{"formula": "SrHfO3", "sg": "R-3c", "xc": "TPSS", "mean atomic volume [Å³/atom]": 13.8}